DFT results

BaMnS3 (space group Pnma); r2SCAN; enthalpy of formation: -1.49 eV/atom
Sr2CoMnO6 (space group I4/mmm, #139); r2SCAN; mean Co spin magnetic moment including the spin polarization it induces: 4.3 μB; mean Mn spin magnetic moment including the spin polarization it induces: 3.3 μB
RbCdScCl6 (space group P-31c, #163); r²SCAN+rVV10; average partial charge on rubidium by Bader partitioning: 0.89 e; average partial charge on cadmium by Bader partitioning: 1.24 e; average partial charge on scandium by Bader partitioning: 2.03 e; average partial charge on chlorine by Bader partitioning: -0.69 e
BaGa2SnS6 (space group C2/c); r²SCAN + spin-orbit coupling; hole-band spin splitting: 0.00 meV; k-linear spin-splitting coefficient of the valence band: 0.00 eV Å; SOC-induced conduction-band spin splitting: 0.00 meV; k-linear conduction-band spin-splitting coefficient: 0.00 eV Å
PrSi2P6 (space group Cmc21); r2SCAN; enthalpy of formation: -0.53 eV/atom
NiCoFeF6 (space group P42nm, #102); r²SCAN+U; elastic stiffness constant C11: 134 GPa; elastic stiffness constant C12: 110 GPa; elastic stiffness constant C13: 95.0 GPa; elastic stiffness constant C33: 202 GPa; elastic stiffness constant C44: 37.3 GPa; elastic stiffness constant C66: 92.9 GPa
Y3Ni2RhIn3 (space group P-62m, #189); r2SCAN; real part of the dielectric function at 633 nm: 1.7; absorptive part ε_2 of the complex permittivity for 633 nm light: 15
lacunar spinel GaV4S8 (space group F-43m, #216); r2SCAN; elastic stiffness constant C11: 137 GPa; elastic stiffness constant C12: 53.3 GPa; elastic stiffness constant C44: 57.4 GPa
Sc8Ge3PTe4 (space group R-3m, #166); r2SCAN; abs. cross section per particle volume (small sphere in water, 400–700 nm): 14 μm²/μm³; abs. cross section per particle volume (small sphere in water, 700–1350 nm): 4.3 μm²/μm³
Sc5Sb4As (space group I4/mmm, #139); r2SCAN; CIELAB lightness L*: 72; CIE 1976 a* coordinate: 1; color parameter b*: 0.00; metric chroma C*_ab: 1
Ti6FeSb2 (space group P-62m); r2SCAN; N(E_F) including spin-orbit coupling: 0.84 per eV per atom
SbSI (antimony sulfide iodide) (space group Pnma, #62); r²SCAN+rVV10; conduction-band density-of-states effective mass: 1.6 m0; conduction-band effective DOS at 300 K: 5.1e+19 cm⁻³; energy separation to the next conduction band: 0.00 eV; hole effective mass: 0.91 m0; hole DOS effective mass: 2.2 m0; effective density of states in the valence band at 300 K: 8.2e+19 cm⁻³
Li6NiF8 (space group Fm-3m, #225); HSE06; calculated direct gap E_g^dir: 6.71 eV
Sc3Ru2Si4 (space group C2/m, #12); r2SCAN; density of electronic states at ε_F: 0.48 per eV per atom
ScPd12Sn3 (space group P4/mmm, #123); r2SCAN; plasma energy ħω_p: 2.41 eV; Fermi-surface rms average of v_F: 4.72 ×10⁵ m/s; resistivity–mean free path product (ρλ): 42.7 ×10⁻¹⁶ Ω m²; lowest Drude plasma frequency: 1.90 eV; maximum Drude plasma frequency: 2.63 eV; ρλ product along the best axis: 36.4 ×10⁻¹⁶ Ω m²
Y8Cu2S (space group C2/m, #12); r2SCAN; density of electronic states at ε_F: 0.74 per eV per atom
C18H20N4O8 (space group P-1, #2); r²SCAN+rVV10; mean C Bader volume: 8.9 Å³; mean H Bader volume: 4.5 Å³; mean O Bader volume: 17.5 Å³; mean N Bader volume: 14.5 Å³
NaPtO(SO4) (space group C2/c); r2SCAN; electron effective mass along the c axis: 0.12 m0
Y3Ag4Ge2Si2 (space group Immm, #71); r2SCAN; density of electronic states at ε_F: 0.20 per eV per atom
Ba5SrIn6 (space group Immm, #71); r2SCAN; shear modulus G: 15.3 GPa; Young's modulus: 37.8 GPa; Poisson's ratio ν: 0.24; ρ_calc: 5.32 g cm⁻³; bulk modulus: 23.8 GPa; universal anisotropy index A^U: 0.79
KZrS2 (space group R-3m, #166); r2SCAN; daylight transmittance of a 10 nm film: 89 %; spectral width of the hyperbolic regime: 1.18 eV; average interband ε₂ between 800 and 2500 nm: 0.29
ScIr2Zn (space group P4/mmm, #123); r2SCAN; product of resistivity and electron mean free path along the least favourable axis: 12.5 ×10⁻¹⁶ Ω m²
CeCu2Al3 (space group P6/mmm, #191); r2SCAN; magnetic moment per atom: 0.17 μ_B/atom
Y2Ge3 (space group P4/mbm, #127); r2SCAN; Y 4d electron count per atom (filled states): 2.1; mean energy of the filled yttrium 4d states measured from the Fermi level: -2.84 eV; Ge 4s electron count per atom (filled states): 1.4; mean energy of the filled germanium 4s states measured from the Fermi level: -8.60 eV; Ge 4p electron count per atom (filled states): 2.8; mean energy of the filled germanium 4p states measured from the Fermi level: -3.20 eV